silicon-doped ZrO₂ in the polar Pca2_1 phase, Si on 6.25% of cation sites, (001) film at -1% biaxial strain, one quasi-random Zr30Si2O64 cell, single domain, axis 1 the long one and 3 along the polarization as counted from fluorite; PBEsol (remark: not checked against measurements); stiffness matrix element C44: 71 GPa; stiffness matrix element C55: 39 GPa; stiffness matrix element C66: 94 GPa
ZrO₂:(Y,Ta) in the polar Pca2₁ phase, on 3.12% and 3.12% of cation sites respectively, stress-free, one quasi-random Zr30YTaO64 cell, single domain, axis 1 the long one and 3 along the polarization as counted from fluorite; PBEsol (remark: not checked against measurements); stiffness matrix element C44: 81 GPa; stiffness matrix element C55: 83 GPa; stiffness matrix element C66: 119 GPa
polar orthorhombic (Pca21) Hf0.25Zr0.75O2 with uncompensated vacancies on 3.12% of the O sites, stress-free, one quasi-random Zr24Hf8O62 cell, single domain, axis 1 the long one and 3 along the polarization as counted from fluorite; LDA (remark: not checked against measurements); stiffness matrix element C44: 88 GPa; stiffness matrix element C55: 96 GPa; stiffness matrix element C66: 134 GPa
orthorhombic (oIII, Pca2_1) Hf₀.₇₅Zr₀.₂₅O₂ with 1.56% of its oxygen sites left vacant without charge compensation, stress-free, one quasi-random Hf24Zr8O63 cell, single domain, axis 1 the long one and 3 along the polarization as counted from fluorite; r2SCAN+rVV10 (remark: not checked against measurements); stiffness matrix element C44: 95 GPa; stiffness matrix element C55: 97 GPa; stiffness matrix element C66: 138 GPa
polar orthorhombic (Pca21) Hf₀.₅Zr₀.₅O₂ with Ga on 12.5% of the cation sites and compensating vacancies on 3.12% of the O sites, (111) film at 0% biaxial strain, one quasi-random Hf14Zr14Ga4O62 cell, single domain, axis 1 the long one and 3 along the polarization as counted from fluorite; PBEsol (remark: not checked against measurements); stiffness matrix element C44: 67 GPa; stiffness matrix element C55: 53 GPa; stiffness matrix element C66: 82 GPa
polar orthorhombic (Pca21) Hf0.5Zr0.5O2 with Gd on 12.5% of the cation sites and compensating vacancies on 3.12% of the O sites, (111) film at 0% biaxial strain, one quasi-random Hf14Zr14Gd4O62 cell, single domain, axis 1 the long one and 3 along the polarization as counted from fluorite; PBEsol (remark: not checked against measurements); stiffness matrix element C44: 69 GPa; stiffness matrix element C55: 57 GPa; stiffness matrix element C66: 93 GPa
polar orthorhombic (Pca21) HfO2 with Sr on 6.25% of the cation sites and compensating vacancies on 3.12% of the O sites, (111) film at +2% biaxial strain, one quasi-random Hf30Sr2O62 cell, single domain, axis 1 the long one and 3 along the polarization as counted from fluorite; PBEsol (remark: not checked against measurements; the polar phase is strongly distorted); stiffness matrix element C44: 71 GPa; stiffness matrix element C55: 51 GPa; stiffness matrix element C66: 51 GPa
polar orthorhombic HfO₂ doped with 6.25% La (cation-site basis) with both compensating (1.56%) and uncompensated (1.56%) vacancies on the O sites, stress-free, one quasi-random Hf30La2O62 cell, single domain, axis 1 the long one and 3 along the polarization as counted from fluorite; PBEsol (remark: not checked against measurements; the gap is narrow, which makes responses unsure); stiffness matrix element C44: 86 GPa; stiffness matrix element C55: 80 GPa; stiffness matrix element C66: 113 GPa
polar orthorhombic (Pca21) HfO2 with Sc on 6.25% of the cation sites and F on 3.12% of the anion sites, stress-free, one quasi-random Hf30Sc2O62F2 cell, single domain, axis 1 the long one and 3 along the polarization as counted from fluorite; LDA (remark: not checked against measurements); stiffness matrix element C44: 94 GPa; stiffness matrix element C55: 99 GPa; stiffness matrix element C66: 138 GPa
HfO₂:(Al,V) in the polar Pca2₁ phase, on 6.25% and 6.25% of cation sites respectively, stress-free, one quasi-random Hf28Al2V2O64 cell, single domain, axis 1 the long one and 3 along the polarization as counted from fluorite; HSE06 (remark: not checked against measurements; the polar phase is strongly distorted); stiffness matrix element C44: 80 GPa; stiffness matrix element C55: 18 GPa; stiffness matrix element C66: 63 GPa
polar orthorhombic (Pca21) ZrO₂ with Ca on 3.12% of the cation sites and compensating vacancies on 1.56% of the O sites, (001) film at -2% biaxial strain, one quasi-random Zr31CaO63 cell, single domain, axis 1 the long one and 3 along the polarization as counted from fluorite; PBEsol (remark: not checked against measurements); stiffness matrix element C44: 80 GPa; stiffness matrix element C55: 85 GPa; stiffness matrix element C66: 124 GPa
carbon-doped ZrO₂ in the polar Pca2_1 phase, C on 6.25% of cation sites, stress-free, one quasi-random Zr30C2O64 cell, single domain, axis 1 the long one and 3 along the polarization as counted from fluorite; HSE06 (remark: not checked against measurements); stiffness matrix element C44: 75 GPa; stiffness matrix element C55: 65 GPa; stiffness matrix element C66: 98 GPa
polar orthorhombic (Pca21) HfO2 with Ba on 3.12% of the cation sites and compensating vacancies on 1.56% of the O sites, (111) film at 0% biaxial strain, one quasi-random Hf31BaO63 cell, single domain, axis 1 the long one and 3 along the polarization as counted from fluorite; LDA (remark: not checked against measurements); stiffness matrix element C44: 93 GPa; stiffness matrix element C55: 94 GPa; stiffness matrix element C66: 129 GPa
Gd,F-codoped polar orthorhombic HfO₂ (Pca2₁) with Gd on 3.12% of cation sites and F on 1.56% of anion sites, stress-free, one quasi-random Hf31GdO63F cell, single domain, axis 1 the long one and 3 along the polarization as counted from fluorite; LDA (remark: not checked against measurements); stiffness matrix element C44: 94 GPa; stiffness matrix element C55: 98 GPa; stiffness matrix element C66: 139 GPa
polar orthorhombic (Pca21) Hf0.5Zr0.5O2 with Dy on 12.5% of the cation sites and compensating vacancies on 3.12% of the O sites, stress-free, one quasi-random Hf14Zr14Dy4O62 cell, single domain, axis 1 the long one and 3 along the polarization as counted from fluorite; r2SCAN+rVV10 (remark: not checked against measurements); stiffness matrix element C44: 74 GPa; stiffness matrix element C55: 63 GPa; stiffness matrix element C66: 99 GPa
Hf₀.₅Zr₀.₅O₂:(Mg,W) in the polar Pca2₁ phase, on 3.12% and 3.12% of cation sites respectively, stress-free, one quasi-random Hf15Zr15MgWO64 cell, single domain, axis 1 the long one and 3 along the polarization as counted from fluorite; r²SCAN (remark: not checked against measurements); stiffness matrix element C44: 87 GPa; stiffness matrix element C55: 80 GPa; stiffness matrix element C66: 120 GPa